Within rMS-RPBEl, Pt₂AuZn (Pmm2, no. 25) is found to have an atomic volume of 15.2 Å^3/atom.
Within DFT (r2SCAN), AlB2-type ScB2 (P6/mmm) (remark: doubtful: two programs disagree under PBEsol) is found to have a c-axis electron-phonon resistivity at room temperature of 9.269 μΩ-cm. As measured, it has a resistivity of 55 μΩ cm (293 K, approximate, read from a figure).
EuPd₂Pt₂Ag (Imm2, no. 44) was studied in DFT (r2SCAN), where its wavenumber of the lowest-lying optical phonon at the Brillouin zone centre (negative if imaginary) equals 60.89 cm⁻¹.
Within RPA@r2SCAN, CsH₂P (Cm, no. 8) is found to have an E_form of -0.37 eV/atom.
Zr₃Hf₂AlC₂ (P3m1, no. 156) (lattice fixed to that of Zr₃Ta₂AlC₂) was studied in OFR2, where its mean density of states in a window of roughly ±0.2 eV centred on EF equals 0.399 states/eV per atom.
NiSn (P6₃/mmc, no. 194) (-0.75% axial strain in the [0001] direction) was studied in HSEsol, where its wavenumber of the lowest-lying optical phonon at the Brillouin zone centre (negative if imaginary) equals 142.3 cm⁻¹.
MgHfNiPd (Cmm2, no. 35) was studied in optB88-vdW (remark: doubtful: it includes the strain energy of another functional's geometry), where its E_form equals -0.55 eV/atom.
KBaAs (F4̄3m, no. 216) was studied in PET-OMat-S (machine-learned potential), where its wavenumber of the lowest-lying optical phonon at the Brillouin zone centre (negative if imaginary) equals 100.2 cm⁻¹.
Within hybrid DFT (HSE06), In₃TaS₄ (I4̄3m, no. 217) is found to have a theoretical Eg (direct) of 2.833 eV.
Ba₂ZrSnO₆ (Fm3̄m, no. 225) was studied in G0W0+BSE, where its binding energy of the lowest zero-momentum exciton equals 0.683 eV and its index of refraction at 589 nm (excitons included) equals 2.031.
Ag₂HgGeS₂Se₂ (Fmm2, no. 42) was studied in PET-OMAD-S (machine-learned potential), where its E_form equals -0.20 eV/atom.
HfTiP (P6̄2m, no. 189) was studied in DFT-PBEsol, where its bulk modulus B0 equals 174 GPa.